First-principles data

When V3NbO8 (Cm) is calculated with r²SCAN, the average DOS within approximately ±0.4 eV of the Fermi level is 0.255 states/eV per atom, the electron spin polarization in an energy window around E_F is 99.96 % and the largest on-site spin moment is 1.325 μB.
When V_Cd^{0} (site 2 of 5) in ZnCd5STe5 (Pmm2) (24-atom cell, from the pure elements) is calculated with r2SCAN+rVV10 (remark: doubtful: it includes the strain energy of another functional's geometry), the formation energy E_f is 2.96 eV.